Simulation summary

Compound; Space group; System; Method; Remark; Substitution energy [eV]
alpha-GeTe; R3m; Re substituting for Ge, 1 in 27; PET-OMat-S (machine-learned potential); -; 2.88
CrIr5; P4/mmm; Ru substituting for Ir (site 2 of 3), 1 in 45; PBEsol; -; -0.10
GeBiTe3; P-31m; Sn substituting for Bi, 1 in 6; HSE06+D3(BJ); doubtful: it includes the strain energy of another functional's geometry; 0.08
CaMg2Pd9; P4/mmm; Pb incorporated on the Mg sublattice (Pb(Mg)), 1 in 4; PET-OMat-S (machine-learned potential); -; 0.80